At the rev-vdW-DF2//r2SCAN+rVV10 level, the reaction Zr* + 4 F* + 3 CH3OH(g) → Zr vacancy + ZrF(OCH3)3(g) + 3 HF(g) at a top Zr atom (originally bonded to already come out onto the surface, 6.4 Å from its site, and has 6 F) on fluorinated m-ZrO2(-111), F areal density 18.0 × 10¹⁴ cm⁻² (reconstructed surface, 1.33 nm² cell) (remark: r2SCAN+rVV10 missed its lab check on which materials etch; the surface has many rebuilt forms, and lower ones may exist; the surface is metastable, as it has a lower form) shows an overall reaction energy per atom removed of 3.27 eV.
At the RPA+rSE@PBEsol//r2SCAN+rVV10 level, AlMe2Cl adsorbed on bare β-Ga2O3(010) (coverage 0.73 per nm², intact) (remark: not checked against measurements; counts from the monomer, though the vapour can be largely dimers; the surface is metastable, as it has a lower form; at best metastable, as a reacted form is lower in r2SCAN+rVV10) shows an adsorption energy (negative if bound) of -2.90 eV.
At the DD-PBE0 on r2SCAN+rVV10 geometries level, anatase-phase TiO2 with 1 Ti replaced by Ga and 1 O replaced by Cl in a cell of 16 formula units (lowest-energy config. found, stress σ = 0, s.g. P1) (remark: not checked against measurements) shows a calculated band gap of 3.58 eV.
According to binary-encounter-Bethe (BEB) theory on Hartree-Fock orbitals with an ωB97M-V threshold, gaseous AsS (name: arsenic monosulfide) (remark: not checked against measurements) has a peak total electron-impact ionization cross section of 7.68 Å² and an electron energy at the peak of the ionization cross section of 56 eV.
At the DLPNO-CCSD(T)/CBS//B3LYP-D4 plus ωB97M-V/SMD solvation level, the reaction in water of the HF2⁻ anion with the silicon nitride model compound Si(NH2)2F-NHSiH3 to break the Si–N bond (2 additional explicit waters, etchant concentration 1 mol/L, associative mechanism, alternative to the lowest-energy path located) (remark: this method missed its lab check; ωB97M-V's Si-N barriers are far below those from measured etch rates) shows a Gibbs energy barrier at 25 °C (largest rise from the reactants or any minimum reached first) of 72.5 kJ/mol.
According to ωB97M-V//ωB97X-D3(BJ), the dissociation of TaCl5(NH3) into TaCl4(NH3) and Cl in the gas phase (remark: not checked against measurements) has a bond dissociation energy at 0 K of 3.64 eV.
At the scalar-relativistic ωB97M-V level, an isolated pair of neutral B and Nb atoms (lowest electronic state found, spin-unrestricted) (remark: unlike r2SCAN's) shows a net number of unpaired spins (1.5 Å apart) of 0.00 and a net number of unpaired spins (1.6 Å apart) of 0.00.
According to r2SCAN+rVV10 in VASP, Mo(NtBu)2(NMe2)2 adsorbed on amorphous HfO2 with 6.7 OH per nm² (molecular adsorption, coverage 0.42 nm⁻²) (remark: not checked against measurements; one small patch, and a learned potential made the glass; at best metastable, as a reacted form is lower in r2SCAN+rVV10) has an adsorption energy (negative if bound) of -1.73 eV.
According to transition-state theory on r2SCAN+rVV10 with PBEsol's prefactor, one adsorbed Pd atom at an A-type step (square, {100}-like step face) on Pd(111) (remark: this method missed its lab check on barriers; the slab's magnetism may be an artefact) has a rate per path of hopping along the step's foot (25 °C) of 72000 s⁻¹, a rate per path of hopping along the step's foot (100 °C) of 2.5e+06 s⁻¹, a rate per path of hopping along the step's foot (250 °C) of 1.4e+08 s⁻¹ and a rate per path of hopping along the step's foot (400 °C) of 1.4e+09 s⁻¹.
According to DFT (r2SCAN), fcc aluminum bicrystal with a Σ3 (111) symmetric tilt boundary, common axis [1-10] (remark: this method missed its lab check; sensitive to the k-points) has a grain boundary energy of 0.067 J/m² and an excess volume per area of 0.02 Å.
According to DFT (PBEsol), Ge-doped layered hexagonal Al0.75Sc0.25N with charge-compensating cation vacancies (Ge on 18.8%, vacancies on 6.25% of cation sites), layers held flat (stress-free, Al24Sc12Ge9N48 SQS supercell, one configuration) (remark: not checked against measurements) has an energy relative to the wurtzite phase of 120.7 meV per formula unit.
At the transition-state theory on HSE06-D3(BJ)//r2SCAN+rVV10 level, the reaction toluidine → C7H8N* + H* (by N-H scission, opening one of the surface's Si-O bonds; toluidine = p-toluidine) on methylated amorphous SiO2 (a model of SiOCH), with 2.8 Si-CH3 and 1.4 OH per nm² (1.45 nm² cell, gas at 10 Pa) (remark: r2SCAN+rVV10 missed its lab check on sticking probabilities; one patch of a glass that a learned potential made; the product can fall back, so it assumes a further step that takes 1 s; the slab may have a lower form; with estimated vibrations) shows a log10 of the net rate per site in s⁻¹, ignoring competing reactions (150 °C) of -19.2, a log10 of the net rate per site in s⁻¹, ignoring competing reactions (250 °C) of -18.4, a log10 of the net rate per site in s⁻¹, ignoring competing reactions (350 °C) of -17.9 and a log10 of the net rate per site in s⁻¹, ignoring competing reactions (450 °C) of -17.5.
At the PBEsol + dilute-defect thermodynamics level, Lu substituting for Si and paired with an Si self-interstitial in lutetium monosilicide (No. 63) (most stable of the geometries considered) (remark: not checked against measurements) shows an effective (Arrhenius) formation energy at 300 °C (stoichiometric crystal) of 6.39 eV, an effective (Arrhenius) formation energy at 300 °C (0.2 at.% excess Lu) of 4.11 eV and an effective (Arrhenius) formation energy at 300 °C (0.2 at.% excess Si) of 7.66 eV.
At the rev-vdW-DF2 level, the reaction ring-C6* → chain-C6* on Al/Ir-terminated IrAl(110) (chain-C6: a chain of bare carbon atoms, ring-C6: a ring of bare carbon atoms) (remark: not checked against measurements) shows a reaction energy (each species adsorbed separately) of -0.82 eV.
At the CCSD(T)//PBE0-D3(BJ) level, the gas-phase reaction Ni(tmeda)Cl2 → NiCl2 + tmeda (tmeda: tetramethylethylenediamine) (remark: not checked against measurements; the program warned about an electronic state) shows a reaction enthalpy at 298 K of 273.7 kJ/mol.
At the DFT (r2SCAN) level, interstitial H near the interface of SiO2 on the polar faces of Al0.25Ga0.75N (4.8 Å into the Al0.25Ga0.75N from interface 2, the N face, (000-1), of Al0.25Ga0.75N against SiO2, bonded to 1 N at charge +1, bonded to 2 Al + 1 Ga at charge -1) (remark: one site in one model; one charge is only metastable; the same calculation in HSE06 missed its lab check) shows a transition level above valence band of Al0.25Ga0.75N (+1/0) of 3.31 eV.
According to hybrid DFT (HSE06), La incorporated on the Zr sublattice in m-zirconium dioxide (charge +1, spin 1, about C1 symmetry, nucleus: Zr with 7 O at 2.01 to 2.35 Å, 2.13 Å from the atom with the most spin) (remark: a lower, rearranged state exists; the isotropic part is numerically unsure by about 3 MHz; the isotropic part lacks core polarization) has a principal ⁹¹Zr hyperfine value (smallest in size) of 6.37 MHz, a principal ⁹¹Zr hyperfine value (middle in size) of 7.83 MHz and a principal ⁹¹Zr hyperfine value (largest in size) of 8.66 MHz.
At the ωB97X-D3(BJ) level, gaseous Cr(acac)3⁻ (quintet, anion of: tris(acetylacetonato)chromium) (remark: a ground state's spin is unsure) shows a zero-point energy of 9.182 eV.
At the r2SCAN+rVV10 level, one Ar atom in methyl-terminated OSG (SiCOH) with Me/Si = 1.0 (Si22C22O33H66 cell) (at the transition state in the bottleneck of one simulation cell, centered 1.66 Å from the nearest atom of the unperturbed glass, shortest contact Ar···H 2.53 Å) (remark: the glass is a bond-switching model; the gas only turns or shifts at the saddle; one of the path's saddles is unconfirmed, so the barrier may be too low) shows a Bader charge of Ar of -0.01 e, a largest displacement of an atom of the glass of 1.01 Å and a strain energy of the glass of 0.22 eV.
At the transition-state theory on optB88-vdW//r2SCAN+rVV10 level, the reaction Hf(NMe2)4 → Hf(NMe2)3* + NMe2* (Hf(NMe2)4 = tetrakis(dimethylamido)hafnium) at a full inhibitor layer of pyridine (bound by pyridine → C5H4N* + ½ H2; 4.7 per nm²) on pristine Cu(111) (1.48 nm² surface unit cell, gas-phase pressure of 10 Pa) (remark: not checked against measurements; from a constrained structure, not a true saddle; the final products' energy is unknown; the inhibitors move aside, over an unknown barrier; with estimated vibrations) shows a log10 of the net rate per site in s⁻¹, ignoring competing reactions (150 °C) of -47.8, a log10 of the net rate per site in s⁻¹, ignoring competing reactions (250 °C) of -39.7 and a log10 of the net rate per site in s⁻¹, ignoring competing reactions (350 °C) of -34.2.
According to DFT (r2SCAN), charge-compensated La-doped tetragonal HfO2 (P42/nmc) with La on 6.25% of cation sites and vacancies on 1.56% of O sites (stress-free, Hf30La2O63 SQS supercell, one configuration) (remark: the same calculation in r2SCAN+rVV10 missed its lab check; the tetragonal cell is distorted, and is tetragonal only on average) has a mean static permittivity (at fixed strain) of 33.8, a lowest principal static permittivity (at fixed strain) of 25.2, a middle principal static permittivity (at fixed strain) of 30.8 and a highest principal static permittivity (at fixed strain) of 45.3.
According to ωB97M-V//ωB97X-D3(BJ), gaseous VOCl (name: chlorooxovanadium) (remark: the singlet is spin-contaminated, so the true gap is probably about twice this) has an electronic energy of the singlet relative to the triplet of 0.42 eV.
At the hybrid DFT (HSE06) level, a Si dangling bond (backed by three O) near the interface of nitrided SiO2 on Si(001) (5.9 Å into the amorphous SiO2 from interface 1) (remark: one site in one model) shows a net spin moment (charge state 0) of 1 μB, a length of the Si atom's shortest bond, to O (charge state 0) of 1.635 Å, an intrinsic atomic orbital (IAO) charge of the Si atom (charge state 0) of 1.37 e and a largest Hirshfeld spin of one atom, on Si (charge state 0) of 0.62 μB.
According to r2SCAN+rVV10, anatase TiO2 with 2 Sc for Ti and 2 Cl for O in 8 formula units (lowest arrangement found, stress-free, space group P1) (remark: not checked against measurements) has a mean bond length of Ti of 1.918 Å, a shortest bond of Ti of 1.738 Å, an effective coordination number of Ti of 5.3, a largest displacement of Ti from its ideal site of 1.06 Å, a mean bond length of Sc of 2.028 Å and a shortest bond of Sc of 1.961 Å.
At the DD-RSH-CAM level, Ti incorporated on the Be sublattice in bromellite (beryllia) (remark: this method missed its lab check on levels) shows a zero phonon line (hole capture at charge 0) of 6.69 eV, a relaxation energy (hole capture at charge 0) of 1.27 eV, a mean phonon energy (hole capture at charge 0) of 105 meV, a lower bound on the Huang Rhys factor (hole capture at charge 0) of 12.2, a classical barrier to nonradiative capture (hole capture at charge 0) of 5.75 eV and an emission peak if radiative (hole capture at charge 0) of 5.41 eV.
At the DD-PBE0 level, O interstitial in 1:3:2 (In:Ga:Zn) amorphous In-Ga-Zn oxide (site whose q = 0 optimized structure is a peroxide, cation distances 1.96 Å (Ga) and 2.13 Å (Zn) for one O, 1.94 and 2.19 Å (both Ga) for the other) (remark: a learned potential made the glass; not checked against measurements, and a related check on crystals missed; a single hole may be bound too weakly; one site in one model) shows a transition level below conduction band (0/-1) of 0.92 eV, a transition level below conduction band (-1/-2) of 2.15 eV, a transition level above valence band (0/-1) of 2.94 eV and a transition level above valence band (-1/-2) of 1.72 eV.
According to HSE06 on r2SCAN geometries, an In atom (neighbours O at 2.11, 2.15, 2.26 and 2.28 Å; H at 1.76 Å; nearest metal Zn at 3.00 Å; 1.76 Å from the defect) at an O vacancy holding one H (charge +1; as H on metal; the missing O was bonded to 3 In and 1 Zn; nearest metals In at 2.0 Å, In at 2.3 Å, In at 2.5 Å, Zn at 2.6 Å and Zn at 2.6 Å) in a-InZnO (In:Zn = 1:1) (remark: such values missed their lab check, which had only other elements; a learned potential made the glass) has a quadrupole coupling C_Q of ¹¹⁵In of -269 MHz and a field-gradient asymmetry η of 0.50.
At the r2SCAN+rVV10 level, the reaction GeH2(g) → GeH2* (addition to dangling bonds; the Ge atom bridges the two sites) at the two atoms of one dimer (bare Si and bare Si) on otherwise Cl-covered Si(001)-2×1 (2.36 nm² cell) shows a length of the new Ge-Si bond in the product (shorter of two) of 2.37 Å and a length of the new Ge-Si bond in the product (longer of two) of 2.38 Å.
At the HISS level, an O vacancy plus added NH near the interface between amorphous SiO2 and the amorphous InGaZnO4 beneath it (in the amorphous InGaZnO4, 1.3 Å away from interface 1) (remark: one site in one model; a lower structure may be missing; not checked against measurements) shows a passivation reaction energy (negative if exothermic) exchanging atoms with N2 molecules and H2 molecules (Fermi level at mid-gap of amorphous InGaZnO4) of 1.34 eV and a passivation reaction energy (negative if exothermic) from NH3, releasing H2 (Fermi level at mid-gap of amorphous InGaZnO4) of 2.56 eV.
At the HSE06 on r2SCAN geometries level, a Ga atom (neighbours O at 1.86, 1.87 and 1.94 Å; H at 2.19 Å; nearest metal Zn at 2.72 Å; 1.88 Å from the defect) with the most spin in its sphere at an O vacancy holding one H (charge 0; as H on metal; the missing O was bonded to 2 In and 1 Ga; nearest metals Zn at 1.7 Å, Ga at 1.9 Å, In at 2.4 Å, In at 2.5 Å and In at 3.8 Å) in amorphous In-Ga-Zn oxide (In:Ga:Zn = 1:2:1) (remark: not checked against measurements; a learned potential made the glass; it may ionize in a larger cell; this method's Ga and In couplings were 30 to 70% too small in two measured radicals; the isotropic part lacks core polarization; this form is never the stable one in HSE06) shows an isotropic ⁶⁹Ga hyperfine coupling of 2580 MHz, a principal ⁶⁹Ga hyperfine value (smallest in size) of 2522 MHz, a principal ⁶⁹Ga hyperfine value (middle in size) of 2522 MHz and a principal ⁶⁹Ga hyperfine value (largest in size) of 2695 MHz.
According to DFT (r2SCAN), the jump of one matrix silicon atom into an adjacent vacant silicon site in titanium disilicide (No. 70) (2.79 Å hop along (0.5, -0.18, 0) in crystal coordinates, cell axes labeled in order of increasing length) (remark: not checked against measurements) has an energy barrier of 0.40 eV.
According to r2SCAN-D4/SMD//B3LYP-D4, the aqueous cleavage of the Ge-O bond of GeF3-OSiH3 (a cluster model of SiGe's oxide) by H2O2 (keeping its O-O bond) (associative pathway, 3 additional explicit waters, etchant concentration 1 mol/L) (remark: this method missed its lab check; in ωB97M-V/SMD it lies below a neighboring minimum, so is no barrier from that side) has a Gibbs energy of the third transition state relative to the separated reactants (H transfer, 25 °C) of -35.4 kJ/mol.